With PBEsol, we obtain for Al3As2GaSb2 in P3m1 an isotropic shear modulus μ (Hill approximation) of 31.05 GPa, a polycrystalline Young's modulus (Hill) of 79.33 GPa, a C11 of 102.5 GPa, a C12 of 41.83 GPa, a C13 of 29.77 GPa and a C33 of 127.3 GPa.
Calculations on HgLi2SeSnTe3 in Cm with MACE-MPA-0 (machine-learned potential) yield an isotropic shear modulus μ (Hill approximation) of 9.41 GPa, a polycrystalline Young's modulus (Hill) of 24.88 GPa, a νH of 0.323, a speed of sound (longitudinal, polycrystalline) of 2.639 km s⁻¹, a speed of sound (shear waves, polycrystal) of 1.351 km s⁻¹ and a θD from the mean sound velocity of 141.9 K.
Calculations on NaHgBiF6 in P3 with SevenNet-l3i5 (machine-learned potential) yield an isotropic shear modulus μ (Hill approximation) of 23.20 GPa, a polycrystalline Young's modulus (Hill) of 62.66 GPa, a C11 of 101.1 GPa, a C12 of 49.13 GPa, a C13 of 56.86 GPa and a C33 of 99.47 GPa.
With MACE-MPA-0 (machine-learned potential), we obtain for BiIn2S6Sb in Pmn21 an isotropic shear modulus μ (Hill approximation) of 10.04 GPa, a polycrystalline Young's modulus (Hill) of 25.06 GPa, a highest phonon frequency at q = 0 for the cell used in the calculation of 328.1 1/cm, a ΔE_mix vs. Pnma InSbS3 and Pnma InBiS3 of -1.021 meV per atom, a νH of 0.248 and a speed of sound (longitudinal, polycrystalline) of 2.479 km s⁻¹.
With r2SCAN, we obtain for AgHTe in P21/m an isotropic shear modulus μ (Hill approximation) of 11.16 GPa, a polycrystalline Young's modulus (Hill) of 27.68 GPa, a νH of 0.240, a speed of sound (longitudinal, polycrystalline) of 2.321 km s⁻¹, a speed of sound (shear waves, polycrystal) of 1.357 km s⁻¹ and a θD from the mean sound velocity of 160.9 K.
Calculations on Cd2HgZnTe4 in Amm2 with PET-OMAD-S (machine-learned potential) yield an isotropic shear modulus μ (Hill approximation) of 15.09 GPa, a polycrystalline Young's modulus (Hill) of 40.46 GPa, a νH of 0.341, a speed of sound (longitudinal, polycrystalline) of 3.134 km s⁻¹, a speed of sound (shear waves, polycrystal) of 1.541 km s⁻¹ and a θD from the mean sound velocity of 161.1 K.
Calculations on CdSnSb2 in I-42d with PET-OMAD-S (machine-learned potential) yield an isotropic shear modulus μ (Hill approximation) of 21.19 GPa, a polycrystalline Young's modulus (Hill) of 54.92 GPa, a C11 of 64.24 GPa, a C12 of 36.06 GPa, a C13 of 35.23 GPa and a C33 of 61.73 GPa.
With r2SCAN, we obtain for La6TeS12 in R-3 an isotropic shear modulus μ (Hill approximation) of 19.32 GPa, a polycrystalline Young's modulus (Hill) of 52.27 GPa, a C11 of 90.80 GPa, a C12 of 52.52 GPa, a C13 of 42.61 GPa and a C33 of 79.21 GPa.
Calculations on AgCu5 in Pmmm with MACE-MPA-0 (machine-learned potential) yield an isotropic shear modulus μ (Hill approximation) of 37.77 GPa, a polycrystalline Young's modulus (Hill) of 102.4 GPa, a νH of 0.356, a speed of sound (longitudinal, polycrystalline) of 4.329 km s⁻¹, a speed of sound (shear waves, polycrystal) of 2.048 km s⁻¹ and a θD from the mean sound velocity of 291.2 K.
Calculations on AgCdCuSe4Si in I-4 with PBEsol yield an isotropic shear modulus μ (Hill approximation) of 19.95 GPa, a polycrystalline Young's modulus (Hill) of 54.21 GPa, a C11 of 83.12 GPa, a C12 of 57.43 GPa and a C13 of 55.04 GPa.
Calculations on Ag2NaTe2Tl in P-3m1 with PET-OMAD-S (machine-learned potential) yield an isotropic shear modulus μ (Hill approximation) of 14.58 GPa, a polycrystalline Young's modulus (Hill) of 38.01 GPa, a C11 of 85.26 GPa, a C12 of 46.56 GPa, a C13 of 19.32 GPa and a C33 of 24.49 GPa.
With MACE-MPA-0 (machine-learned potential), we obtain for Cd3S3SeZn in Pm an isotropic shear modulus μ (Hill approximation) of 17.08 GPa, a polycrystalline Young's modulus (Hill) of 46.02 GPa, a νH of 0.347, a speed of sound (longitudinal, polycrystalline) of 3.942 km s⁻¹, a speed of sound (shear waves, polycrystal) of 1.907 km s⁻¹ and a θD from the mean sound velocity of 216.7 K.
With PBEsol, we obtain for KNbSe3 in Amm2 an isotropic shear modulus μ (Hill approximation) of 14.07 GPa, a polycrystalline Young's modulus (Hill) of 37.69 GPa, a νH of 0.339, a speed of sound (longitudinal, polycrystalline) of 3.528 km s⁻¹, a speed of sound (shear waves, polycrystal) of 1.739 km s⁻¹ and a θD from the mean sound velocity of 195.4 K.
With PET-MAD-S 1.6 (machine-learned potential), we obtain for AsCuZn in P63mc an isotropic shear modulus μ (Hill approximation) of 32.08 GPa, a polycrystalline Young's modulus (Hill) of 84.72 GPa, a C11 of 163.4 GPa, a C12 of 71.57 GPa, a C13 of 39.37 GPa and a C33 of 107.2 GPa.
Calculations on Ga5N6Sc in P3m1 with PET-MAD-S 1.6 (machine-learned potential) yield an isotropic shear modulus μ (Hill approximation) of 82.45 GPa, a polycrystalline Young's modulus (Hill) of 214.0 GPa, a C11 of 313.8 GPa, a C12 of 117.1 GPa, a C13 of 97.60 GPa and a C33 of 336.4 GPa.
Calculations on CsOsF6 in R-3m with MACE-MPA-0+D3(BJ) (machine-learned potential) yield an isotropic shear modulus μ (Hill approximation) of 7.35 GPa, a polycrystalline Young's modulus (Hill) of 18.51 GPa, a C11 of 32.22 GPa, a C12 of 12.23 GPa, a C13 of 1.50 GPa and a C33 of 24.55 GPa.
Calculations on HfO4ScTi2 in P2/m with SevenNet-l3i5 (machine-learned potential) yield an isotropic shear modulus μ (Hill approximation) of 72.48 GPa, a polycrystalline Young's modulus (Hill) of 197.3 GPa, a νH of 0.361, a speed of sound (longitudinal, polycrystalline) of 6.726 km s⁻¹, a speed of sound (shear waves, polycrystal) of 3.133 km s⁻¹ and a θD from the mean sound velocity of 475.6 K.
With PET-OMat-S (machine-learned potential), we obtain for Al5TaTiZr in P4/mmm an isotropic shear modulus μ (Hill approximation) of 62.66 GPa, a polycrystalline Young's modulus (Hill) of 158.8 GPa, a C11 of 165.6 GPa, a C12 of 97.64 GPa, a C13 of 77.20 GPa and a C33 of 185.6 GPa.
Calculations on MoNb in Imma with MACE-MPA-0 (machine-learned potential) yield an isotropic shear modulus μ (Hill approximation) of 76.44 GPa, a polycrystalline Young's modulus (Hill) of 208.0 GPa, a νH of 0.360, a speed of sound (longitudinal, polycrystalline) of 6.118 km s⁻¹, a speed of sound (shear waves, polycrystal) of 2.859 km s⁻¹ and a θD from the mean sound velocity of 374.4 K. In experiments on Nb0.5Mo0.5 (alloy, bcc, Im-3m), the Debye temperature is 380 K (calorimetric).
Calculations on Ru7Ti in Fm-3m with MACE-MPA-0 (machine-learned potential) yield an isotropic shear modulus μ (Hill approximation) of 141.3 GPa, a polycrystalline Young's modulus (Hill) of 362.1 GPa, a C11 of 410.0 GPa, a C12 of 208.5 GPa, a C44 of 177.3 GPa and a νH of 0.281.
Calculations on Mn2Ni3Y in P6/mmm with MACE-MPA-0 (machine-learned potential) yield an isotropic shear modulus μ (Hill approximation) of 71.69 GPa, a polycrystalline Young's modulus (Hill) of 180.7 GPa, a C11 of 205.4 GPa, a C12 of 59.97 GPa, a C13 of 81.72 GPa and a C33 of 296.6 GPa.
Calculations on Ag6InSn in Fm-3m with PET-OMat-S (machine-learned potential) yield an isotropic shear modulus μ (Hill approximation) of 13.85 GPa, a polycrystalline Young's modulus (Hill) of 39.12 GPa, a C11 of 82.19 GPa, a C12 of 70.63 GPa, a C44 of 24.51 GPa and a νH of 0.412.
With MACE-MPA-0 (machine-learned potential), we obtain for O6SbScZn2 in R3 an isotropic shear modulus μ (Hill approximation) of 72.25 GPa, a polycrystalline Young's modulus (Hill) of 188.2 GPa, a C11 of 276.0 GPa, a C12 of 123.4 GPa, a C13 of 101.5 GPa and a C33 of 233.0 GPa.
With SevenNet-l3i5 (machine-learned potential), we obtain for Mn2W in C2/m an isotropic shear modulus μ (Hill approximation) of 73.63 GPa, a polycrystalline Young's modulus (Hill) of 202.3 GPa, a νH of 0.374, a speed of sound (longitudinal, polycrystalline) of 5.317 km s⁻¹, a speed of sound (shear waves, polycrystal) of 2.386 km s⁻¹ and a θD from the mean sound velocity of 344.6 K.
Calculations on Be2Li2PSb in P4mm with PET-OMAD-S (machine-learned potential) yield an isotropic shear modulus μ (Hill approximation) of 27.49 GPa, a polycrystalline Young's modulus (Hill) of 70.27 GPa, a C11 of 123.2 GPa, a C12 of 25.93 GPa, a C13 of 22.75 GPa and a C33 of 91.12 GPa.
Calculations on C4NbTa2W in Cmmm with MACE-MPA-0 (machine-learned potential) yield an isotropic shear modulus μ (Hill approximation) of 184.2 GPa, a polycrystalline Young's modulus (Hill) of 476.4 GPa, a νH of 0.293, a speed of sound (longitudinal, polycrystalline) of 6.989 km s⁻¹, a speed of sound (shear waves, polycrystal) of 3.782 km s⁻¹ and a θD from the mean sound velocity of 563.9 K.
With PET-OMAD-S (machine-learned potential), we obtain for BeHPSr in P3m1 an isotropic shear modulus μ (Hill approximation) of 50.75 GPa, a polycrystalline Young's modulus (Hill) of 120.7 GPa, a C11 of 147.5 GPa, a C12 of 36.17 GPa, a C13 of 31.33 GPa and a C33 of 99.91 GPa.
Calculations on As3In7P4 in R3m with PET-OMAD-S (machine-learned potential) yield an isotropic shear modulus μ (Hill approximation) of 28.10 GPa, a polycrystalline Young's modulus (Hill) of 72.90 GPa, a C11 of 104.8 GPa, a C12 of 41.63 GPa, a C13 of 33.98 GPa and a C33 of 110.8 GPa.
Calculations on Mg2SnTe4Tl2 in C2/m with PET-OMAD-S (machine-learned potential) yield an isotropic shear modulus μ (Hill approximation) of 12.60 GPa, a polycrystalline Young's modulus (Hill) of 31.99 GPa, a νH of 0.269, a speed of sound (longitudinal, polycrystalline) of 2.516 km s⁻¹, a speed of sound (shear waves, polycrystal) of 1.414 km s⁻¹ and a θD from the mean sound velocity of 147.9 K.
Calculations on InN2Sc in Pmm2 with PBEsol yield an isotropic shear modulus μ (Hill approximation) of 115.9 GPa, a polycrystalline Young's modulus (Hill) of 290.0 GPa, a νH of 0.251, a speed of sound (longitudinal, polycrystalline) of 7.287 km s⁻¹ and a speed of sound (shear waves, polycrystal) of 4.201 km s⁻¹.
Calculations on C2InSiTi4 in P-6m2 with PET-OMat-S (machine-learned potential) yield an isotropic shear modulus μ (Hill approximation) of 98.04 GPa, a polycrystalline Young's modulus (Hill) of 238.5 GPa, a C11 of 272.7 GPa, a C12 of 81.94 GPa, a C13 of 67.52 GPa and a C33 of 282.6 GPa.
With EAM (force field), we obtain for AlCoPtTi in I-4m2 (remark: doubtful: it relaxed to a cell whose proportions differ from the given one's by over 8%) an isotropic shear modulus μ (Hill approximation) of 52.93 GPa, a polycrystalline Young's modulus (Hill) of 144.3 GPa, a C11 of 215.7 GPa, a C12 of 154.6 GPa, a C13 of 156.7 GPa and a C33 of 218.5 GPa.